Compound; Space group; Theory; Result; measured
Cu4Ni5; I4/mmm; r²SCAN; "states at the Fermi level per eV per atom of its element (Ni 3d) 1.35; states at the Fermi level per eV per atom of its element (Cu 3d) 0.20"; -
Mn8TaZr3; Cm; r²SCAN; "elastic constant (C44) 86.5 GPa; elastic constant (C55) 74.5 GPa; elastic constant (C66) 83.0 GPa; elastic constant (C15) 7.2 GPa; elastic constant (C25) -3.8 GPa; elastic constant (C35) 8.3 GPa"; -
Ga4Pt3MnY2; P-4m2; r²SCAN; "electrons per atom (filled shells, Ga 4s) 1.2; band centre from the Fermi level (filled shells, Ga 4s) -7.04 eV; electrons per atom (filled shells, Ga 4p) 2.4; band centre from the Fermi level (filled shells, Ga 4p) -3.31 eV"; -
Al3IrMg2; R-3m; r²SCAN; "colour CIELAB (L*) 83; colour CIELAB (a*) 0.00; colour CIELAB (b*) 6; colour CIELAB (C*) 6"; -
W3NpTl2O12; R-3m; r²SCAN+U; energy of formation -2.2 eV/atom; -
GaZn2Pd4Ca; R-3m; r²SCAN; "electrons per atom (filled shells, Pd 4d) 9.5; band centre from the Fermi level (filled shells, Pd 4d) -3.22 eV; electrons per atom (filled shells, Zn 3d) 10; band centre from the Fermi level (filled shells, Zn 3d) -7.34 eV; electrons per atom (filled shells, Ga 4s) 1.2; band centre from the Fermi level (filled shells, Ga 4s) -7.21 eV"; -
Ga2IrCr; Fm-3m; r²SCAN; "mean Bader basin volume (Cr) 11.0 Å³; mean Bader basin volume (Ir) 20.9 Å³; mean Bader basin volume (Ga) 12.2 Å³"; -
Ca2TaVO6; P-1; r²SCAN+U; "electrons per atom (filled shells, Ta 5d) 2.4; band centre from the valence band top (filled shells, Ta 5d) -5.56 eV; electrons per atom (filled shells, V 3d) 3.1; band centre from the valence band top (filled shells, V 3d) -2.39 eV; electrons per atom (filled shells, O 2p) 5.1; band centre from the valence band top (filled shells, O 2p) -4.07 eV"; -
3C-SiC; -; r²SCAN; mean electron mass 0.30 m_e; electron mass = 0.31 m_e (zincblende)
ScYAs; I4/mmm; r²SCAN; "site moments (Y) 0.22 μB; site moments (Sc) 0.53 μB"; -
RaEuAgS3; C2/m; r²SCAN+rVV10; band centre from the Fermi level (filled shells, S 3p) -2.13 eV; -
InAg2Ba2; Immm; r²SCAN; energy of formation -0.4 eV/atom; -
Al4MgO7; C2/c; r²SCAN; "shear modulus 59.3 GPa; Young's modulus 156 GPa; Poisson ratio 0.32; density 3.00 g/cm³; hydrostatic bulk modulus 140 GPa; universal anisotropy index 1.2"; Al4MgO7 (spinel, Fd-3m): density = 3.63 g/cm³ (synthetic, alumina-rich)
Ga6PtCa2; P-3m1; r²SCAN; bulk modulus 75 GPa; -
La6P2TeS3; C2/m; r²SCAN+rVV10; "absorption of a small sphere in water (400 to 700 nm) 11 μm²/μm³; absorption of a small sphere in water (700 to 1350 nm) 28 μm²/μm³"; -
CaCo2O10P2; Fddd; r²SCAN+U; volume 11 Å³/atom; -
ZrHfCSb; P-6m2; r²SCAN; "permittivity at 633 nm (ε1) -4.9; permittivity at 633 nm (ε2) 20"; -
LaYNi2; Amm2; r²SCAN; "reflectance (450 nm) 54 %; reflectance (550 nm) 55 %; reflectance (633 nm) 54 %; reflectance (650 nm) 54 %"; -
BiLa3Te2; P-3m1; r²SCAN+rVV10; energy of formation -1.7 eV/atom; -
Cu2La2O2TeS; P4mm; r²SCAN; "hole mass (in the ab plane) 0.50 m_e; hole mass (along c) 3.4 m_e"; -
ordered PdSn0.25Si0.75; Pm; r²SCAN; "elastic constant (C44) 66.0 GPa; elastic constant (C55) 87.4 GPa; elastic constant (C66) 77.3 GPa; elastic constant (C15) 11.2 GPa; elastic constant (C25) -0.9 GPa; elastic constant (C35) -16.1 GPa"; -
IrRhRuNb; Pmmm; r²SCAN; "reflectance (450 nm) 68 %; reflectance (550 nm) 63 %; reflectance (633 nm) 61 %; reflectance (650 nm) 61 %"; -
double perovskite IrCoLa2O6; -; r²SCAN+U; net moment 0.4 μB/atom; -
Ba2ZnAsP; Pmmn; r²SCAN + spin-orbit coupling; "valence spin splitting 0.00 meV; valence spin splitting coefficient α 0.00 eV Å; conduction spin splitting 0.00 meV; conduction spin splitting coefficient α 0.00 eV Å"; -